Computed values

| Crystal | System | Theory | Remark | Result |
|---|---|---|---|---|
| amorphous form of Ga2O3 | O atom (neighbours Ga at 1.81 Å (which has 4 O), Ga at 1.84 Å (5 O), Ga at 1.90 Å (5 O)), defect-free, quenched sample 1, 1 eV broadening, energy scale calibrated to ZnO's measured peak | LAK with a full core hole on r2SCAN geometries | not checked against measurements; a learned potential made the glass | X-ray absorption cross-section σ at O K-edge peak 1 of 2 1.37 Mb; peak absorption cross section at the oxygen K edge (2nd peak out of 2) 0.67 Mb |
| a-In–Ga–Zn–O with cation ratio In:Ga:Zn = 2:1:1 | O atom (neighbours Ga at 1.87 Å (which has 5 O), In at 2.09 Å (4 O), In at 2.19 Å (5 O); 1.52 Å from the defect) at an O vacancy (charge +2; the missing O was bonded to 2 In, 1 Ga and 1 Zn; nearest metals In at 2.1 Å, Zn at 2.4 Å, Ga at 2.4 Å, In at 2.7 Å and In at 3.5 Å), 1 eV broadening, energy scale calibrated to ZnO's measured peak | r2SCAN with a full core hole | not checked against measurements; a learned potential made the glass; the structure isn't a minimum in HSE06 | X-ray absorption cross-section σ at O K-edge peak 1 of 4 1.11 Mb; peak absorption cross section at the oxygen K edge (2nd peak out of 4) 0.64 Mb; O K-edge XAS peak height (absolute cross section, 3rd of 4 peaks) 0.64 Mb; O K-edge absorption cross section at the 4th of 4 peaks 0.48 Mb |
| amorphous In-Ga-Zn oxide (In:Ga:Zn = 1:2:1) | O atom (neighbours Zn at 1.93 Å (which has 4 O), In at 2.04 Å (5 O), In at 2.20 Å (6 O)), defect-free, quenched sample 1, 1 eV broadening, energy scale calibrated to ZnO's measured peak | LAK with a full core hole on r2SCAN geometries | not checked against measurements; a learned potential made the glass | X-ray absorption cross-section σ at O K-edge peak 1 of 2 1.06 Mb; peak absorption cross section at the oxygen K edge (2nd peak out of 2) 0.55 Mb |
| amorphous form of InGaZnO4 | O atom (neighbours Ga at 1.85 Å (which has 4 O), Ga at 1.86 Å (4 O), In at 2.13 Å (4 O); 2.95 Å from the defect) at an O vacancy (charge 0; the missing O was bonded to 3 In and 1 Ga; nearest metals In at 1.5 Å, In at 2.1 Å, Ga at 2.5 Å, In at 2.8 Å and Ga at 3.5 Å), 1 eV broadening, energy scale calibrated to ZnO's measured peak | LAK with a full core hole on r2SCAN geometries | not checked against measurements; a learned potential made the glass | X-ray absorption cross-section σ at O K-edge peak 1 of 4 1.08 Mb; peak absorption cross section at the oxygen K edge (2nd peak out of 4) 0.99 Mb; O K-edge XAS peak height (absolute cross section, 3rd of 4 peaks) 0.53 Mb; O K-edge absorption cross section at the 4th of 4 peaks 0.39 Mb |
| a-In-Zn-O (cation ratio In:Zn = 1:1) | O atom (neighbours In at 2.11 Å (which has 5 O), In at 2.18 Å (5 O), In at 2.28 Å (5 O), In at 2.46 Å (6 O)), defect-free, quenched sample 3, 1 eV broadening, energy scale calibrated to ZnO's measured peak | LAK with a full core hole on r2SCAN geometries | not checked against measurements; a learned potential made the glass | X-ray absorption cross-section σ at O K-edge peak 1 of 2 0.96 Mb; peak absorption cross section at the oxygen K edge (2nd peak out of 2) 0.27 Mb |
| a-In-Zn-O (cation ratio In:Zn = 1:3) | O atom (neighbours Zn at 1.89 Å (which has 4 O), Zn at 1.94 Å (4 O), Zn at 1.98 Å (4 O), Zn at 2.08 Å (4 O)), defect-free, quenched sample 2, 1 eV broadening, energy scale calibrated to ZnO's measured peak | LAK with a full core hole on r2SCAN geometries | not checked against measurements; a learned potential made the glass | X-ray absorption cross-section σ at O K-edge peak 1 of 3 1.13 Mb; peak absorption cross section at the oxygen K edge (2nd peak out of 3) 0.96 Mb; O K-edge XAS peak height (absolute cross section, 3rd of 3 peaks) 0.47 Mb |
| a-In–Ga–Zn–O with cation ratio In:Ga:Zn = 1:3:6 | O atom (neighbours Ga at 1.92 Å (which has 4 O), Zn at 1.99 Å (4 O), Zn at 2.01 Å (4 O), Zn at 2.07 Å (4 O); 2.55 Å from the defect) at an O vacancy (charge +2; the missing O was bonded to 4 Zn; nearest metals Zn at 2.2 Å, Zn at 2.3 Å, Zn at 2.5 Å, Zn at 2.6 Å and Zn at 2.7 Å), 1 eV broadening, energy scale calibrated to ZnO's measured peak | r2SCAN with half a core hole | not checked against measurements; a learned potential made the glass | X-ray absorption cross-section σ at O K-edge peak 1 of 3 1.30 Mb; peak absorption cross section at the oxygen K edge (2nd peak out of 3) 1.02 Mb; O K-edge XAS peak height (absolute cross section, 3rd of 3 peaks) 0.59 Mb |
| amorphous In-Ga oxide (In:Ga = 1:1) | O atom (neighbours Ga at 1.86 Å (which has 5 O), In at 2.10 Å (5 O), In at 2.17 Å (6 O), Ga at 2.31 Å (5 O)), defect-free, quenched sample 2, 1 eV broadening, energy scale calibrated to ZnO's measured peak | LAK with a full core hole on r2SCAN geometries | not checked against measurements; a learned potential made the glass | X-ray absorption cross-section σ at O K-edge peak 1 of 3 0.79 Mb; peak absorption cross section at the oxygen K edge (2nd peak out of 3) 0.79 Mb; O K-edge XAS peak height (absolute cross section, 3rd of 3 peaks) 1.01 Mb |
| a-In–Ga–Zn–O with cation ratio In:Ga:Zn = 4:2:3 | O atom (neighbours In at 2.07 Å (which has 5 O), In at 2.13 Å (5 O), In at 2.16 Å (6 O)), defect-free, quenched sample 3, rearranged to a lower form, 1 eV broadening, energy scale calibrated to ZnO's measured peak | r2SCAN with half a core hole | not checked against measurements; a learned potential made the glass | X-ray absorption cross-section σ at O K-edge peak 1 of 3 1.30 Mb; peak absorption cross section at the oxygen K edge (2nd peak out of 3) 0.71 Mb; O K-edge XAS peak height (absolute cross section, 3rd of 3 peaks) 0.48 Mb |
| a-In–Ga–Zn–O with cation ratio In:Ga:Zn = 1:1:4 | O atom (neighbours Ga at 1.82 Å (which has 4 O), Zn at 1.96 Å (4 O), Zn at 1.98 Å (4 O)), defect-free, quenched sample 1, 1 eV broadening, energy scale calibrated to ZnO's measured peak | LAK with a full core hole on r2SCAN geometries | not checked against measurements; a learned potential made the glass | X-ray absorption cross-section σ at O K-edge peak 1 of 3 1.06 Mb; peak absorption cross section at the oxygen K edge (2nd peak out of 3) 0.99 Mb; O K-edge XAS peak height (absolute cross section, 3rd of 3 peaks) 0.40 Mb |
| a-In–Ga–Zn–O with cation ratio In:Ga:Zn = 1:3:2 | mean spectrum of 32 random O atoms, defect-free, 1 eV broadening, energy scale calibrated to ZnO's measured peak | LAK with a full core hole on r2SCAN geometries | not checked against measurements; a learned potential made the glass | cross-section at the top of the only O K-edge NEXAFS peak 0.98 Mb |
| a-In–Ga–Zn–O with cation ratio In:Ga:Zn = 3:1:2 | O atom (neighbours Ga at 1.96 Å (which has 5 O), In at 2.04 Å (5 O), In at 2.20 Å (5 O), In at 2.24 Å (6 O)), defect-free, quenched sample 4, rearranged to a lower form, 1 eV broadening, energy scale calibrated to ZnO's measured peak | LAK with a full core hole on r2SCAN geometries | not checked against measurements; a learned potential made the glass | X-ray absorption cross-section σ at O K-edge peak 1 of 2 1.00 Mb; peak absorption cross section at the oxygen K edge (2nd peak out of 2) 0.76 Mb |
| a-In–Ga–Zn–O with cation ratio In:Ga:Zn = 10:1:1 | O atom (neighbours Ga at 1.90 Å (which has 5 O), Zn at 2.07 Å (5 O), In at 2.20 Å (6 O), In at 2.27 Å (7 O)), defect-free, quenched sample 3, 1 eV broadening, energy scale calibrated to ZnO's measured peak | r2SCAN with a full core hole | not checked against measurements; a learned potential made the glass | X-ray absorption cross-section σ at O K-edge peak 1 of 3 0.83 Mb; peak absorption cross section at the oxygen K edge (2nd peak out of 3) 0.80 Mb; O K-edge XAS peak height (absolute cross section, 3rd of 3 peaks) 0.82 Mb |
| a-In–Ga–Zn–O with cation ratio In:Ga:Zn = 2:1:2 | O atom (neighbours Zn at 2.00 Å (which has 4 O), Zn at 2.02 Å (4 O), In at 2.18 Å (5 O), In at 2.25 Å (6 O); 2.7 Å from the defect) at an O vacancy (charge 0; the missing O was bonded to 2 Ga and 1 Zn; nearest metals Ga at 1.4 Å, Ga at 1.7 Å, Zn at 2.0 Å, Zn at 3.0 Å and In at 3.2 Å), 1 eV broadening, energy scale calibrated to ZnO's measured peak | r2SCAN with half a core hole | not checked against measurements; a learned potential made the glass | X-ray absorption cross-section σ at O K-edge peak 1 of 3 1.06 Mb; peak absorption cross section at the oxygen K edge (2nd peak out of 3) 1.02 Mb; O K-edge XAS peak height (absolute cross section, 3rd of 3 peaks) 0.39 Mb |
| amorphous In-Ga oxide (In:Ga = 3:1) | O atom (neighbours In at 2.11 Å (which has 6 O), In at 2.12 Å (5 O), In at 2.25 Å (5 O), In at 2.26 Å (6 O)), defect-free, quenched sample 1, 1 eV broadening, energy scale calibrated to ZnO's measured peak | r2SCAN with a full core hole | not checked against measurements; a learned potential made the glass | X-ray absorption cross-section σ at O K-edge peak 1 of 4 1.20 Mb; peak absorption cross section at the oxygen K edge (2nd peak out of 4) 0.60 Mb; O K-edge XAS peak height (absolute cross section, 3rd of 4 peaks) 0.61 Mb; O K-edge absorption cross section at the 4th of 4 peaks 0.37 Mb |
| a-In–Ga–Zn–O with cation ratio In:Ga:Zn = 5:1:6 | O atom (neighbours In at 2.09 Å (which has 5 O), In at 2.19 Å (6 O), In at 2.37 Å (6 O), In at 2.45 Å (6 O)), defect-free, quenched sample 3, 1 eV broadening, energy scale calibrated to ZnO's measured peak | r2SCAN with half a core hole | not checked against measurements; a learned potential made the glass | X-ray absorption cross-section σ at O K-edge peak 1 of 4 1.10 Mb; peak absorption cross section at the oxygen K edge (2nd peak out of 4) 0.73 Mb; O K-edge XAS peak height (absolute cross section, 3rd of 4 peaks) 0.99 Mb; O K-edge absorption cross section at the 4th of 4 peaks 0.86 Mb |
| a-In–Ga–Zn–O with cation ratio In:Ga:Zn = 4:1:1 | O atom (neighbours Ga at 1.84 Å (which has 5 O), In at 2.06 Å (6 O), In at 2.17 Å (6 O)), defect-free, quenched sample 2, 1 eV broadening, energy scale calibrated to ZnO's measured peak | r2SCAN with a full core hole | not checked against measurements; a learned potential made the glass | X-ray absorption cross-section σ at O K-edge peak 1 of 3 0.87 Mb; peak absorption cross section at the oxygen K edge (2nd peak out of 3) 0.85 Mb; O K-edge XAS peak height (absolute cross section, 3rd of 3 peaks) 0.34 Mb |
| a-In–Ga–Zn–O with cation ratio In:Ga:Zn = 3:1:1 | O atom (neighbours In at 2.10 Å (which has 5 O), In at 2.12 Å (6 O), In at 2.12 Å (5 O); 2.23 Å from the defect) at an O vacancy (charge +2; the missing O was bonded to 3 In; nearest metals In at 2.2 Å, In at 2.2 Å, In at 2.7 Å, In at 3.4 Å and In at 3.6 Å), 1 eV broadening, energy scale calibrated to ZnO's measured peak | r2SCAN with half a core hole | not checked against measurements; a learned potential made the glass; includes a lasting rearrangement of the glass | X-ray absorption cross-section σ at O K-edge peak 1 of 3 1.38 Mb; peak absorption cross section at the oxygen K edge (2nd peak out of 3) 0.78 Mb; O K-edge XAS peak height (absolute cross section, 3rd of 3 peaks) 0.72 Mb |
| amorphous In-Ga-Zn oxide (In:Ga:Zn = 5:1:3) | O atom (neighbours Zn at 1.95 Å (which has 4 O), Ga at 2.06 Å (5 O), In at 2.10 Å (5 O), In at 2.34 Å (6 O)), defect-free, quenched sample 4, 1 eV broadening, energy scale calibrated to ZnO's measured peak | LAK with a full core hole on r2SCAN geometries | not checked against measurements; a learned potential made the glass | X-ray absorption cross-section σ at O K-edge peak 1 of 3 1.07 Mb; peak absorption cross section at the oxygen K edge (2nd peak out of 3) 0.76 Mb; O K-edge XAS peak height (absolute cross section, 3rd of 3 peaks) 0.43 Mb |
| amorphous In2O3 | O atom (neighbours In at 2.05 Å (which has 6 O), In at 2.07 Å (5 O), In at 2.11 Å (6 O)), defect-free, quenched sample 1, 1 eV broadening, energy scale calibrated to ZnO's measured peak | r2SCAN with a full core hole | not checked against measurements; a learned potential made the glass | X-ray absorption cross-section σ at O K-edge peak 1 of 2 1.05 Mb; peak absorption cross section at the oxygen K edge (2nd peak out of 2) 0.89 Mb |